First-principles data

Fe₄Co₃Pd [I4/mmm], Rh substitutional on Co (next to 4 Co and 8 Fe), 1/12 substitution by DFT (LDA) => density of states within about 0.4 eV of the Fermi level 1.044 states/eV per atom, spin polarisation near the Fermi level -50.08 %, net spin moment of the cell 63.33 μB, largest spin moment on one atom 2.702 μB
CrZn₄ [I4/m] by DFT-PBEsol => elastic constant C13 75.43 GPa, elastic constant C33 150.2 GPa, elastic constant C44 52.94 GPa, largest spin moment on one atom 3.245 μB, Poisson's ratio (Hill average) 0.346, longitudinal speed of sound in a polycrystal 4.388 km/s
RhNiCuGa [F-43m], (110) surface, 4.1 Å film by DFT-PBEsol => surface energy 1.9 J/m²
Sc₄AsSbBi₂ [P2/m], P substitutional on Bi (site 1 of 2), 1/8 substitution by DFT-PBEsol => substitution energy -0.9 eV
As2Te3, Cl substituting for Te (3-fold site) in a sheet, 8.33% Cl by r²SCAN+D3(BJ) (remark: doubtful) => work function 4.4 eV
TiV₃ [P4/nmm] by SevenNet-l3i5 (machine-learned potential) => lowest optical phonon at the zone centre (negative if imaginary) 48.89 cm⁻¹
RhO2 [Pa-3], (110) surface, 5.1 Å film by hybrid DFT (HSE06) (remark: doubtful: it includes the strain energy of another functional's geometry) => surface energy 1.7 J/m²
MnRhAsO [P4/nmm], neutral Mn vacancy defect, 32-atom simulation cell by hybrid DFT (HSE06) => density of states within about 0.4 eV of the Fermi level 0.126 states/eV per atom, spin polarisation near the Fermi level 27.99 %, net spin moment of the cell 5.583 μB, largest spin moment on one atom 4.262 μB
ZnSn₂Bi(112̄0) [R3m], slab thickness = 8.7 Å by sX-LDA (remark: doubtful) => density of states within about 0.2 eV of the Fermi level 0.436 states/eV per atom
Hf₄ZrSe₁₀ [C2/m] by MS2 (remark: doubtful: it includes the strain energy of another functional's geometry) => formation energy -1.4 eV per atom
La3Rh9B2Ge [P-3m1], C substituting for B, 16.7% C by DFT (r2SCAN) => lattice constant a 6.146 Å, lattice constant c 7.621 Å, mean distance from the doped site to its 6 nearest neighbours 2.046 Å, change in volume per atom -0.143 %
CoSBr [C2/m], 2D slab, 1 layer thick by hybrid DFT (HSE06) => ionization energy 6.8 eV
LiBr [P4₂/mnm], Te substitutional on Br, 1/16 substitution by BEEF-vdW (remark: doubtful: it includes the strain energy of another functional's geometry) => substitution energy 3.2 eV
AmOCl(1 0 0) [P4/nmm], slab thickness = 9.9 Å by hybrid DFT (HSE06) => ionization energy 5.3 eV
Ta₈Ag [I4/mmm], In substitutional on Ag, 1/5 substitution by DFT (r2SCAN) => substitution energy -0.7 eV
Pb₅S₃Te₂(0 1 0) [R3̄m], slab thickness = 8.7 Å by rSCAN => theoretical band gap 1.4 eV
thortveitite-type Ca₂As₂O₇ [C2/m], P substitutional on As, 1/6 substitution by PET-OMat-S (machine-learned potential) => substitution energy -3.8 eV
GaAl4NAs4 [Cm], Se substituting for As (site 1 of 4), 1 in 20 by DFT (r2SCAN) => substitution energy 0.0 eV
Cd4HgS4Te [Imm2] by DFT-PBEsol => volume 27 Å³ per atom
Ca₂Pt₃AlGe₄ [P4̄m2], neutral Ca vacancy defect, 30-atom simulation cell by DFT (r2SCAN) => mean outward shift of the defect site's first shell of neighbours -0.016 Å, largest shift of a host atom 0.100 Å
PtV₂Te₆, neutral Pt antisite on the vanadium site in a sheet, 27-site supercell, all Δμ = 0 relative to the elemental phases by MS-B86bl (remark: doubtful: it includes the strain energy of another functional's geometry) => formation energy -0.2 eV
HfV₂Ga₄ [I4/mmm], neutral Ga vacancy defect, 28-atom simulation cell by hybrid DFT (HSE06) => density of states within about 0.4 eV of the Fermi level 0.381 states/eV per atom
In₂Ga₃N₅ [I4̄m2], neutral Ga self-interstitial, 50-site supercell, all Δμ = 0 relative to the elemental phases by BEEF-vdW (remark: doubtful: it includes the strain energy of another functional's geometry) => formation energy 6.3 eV
Cr₂FeAl [F4̄3m] by DFT-PBEsol (remark: doubtful) => lattice constant a 5.685 Å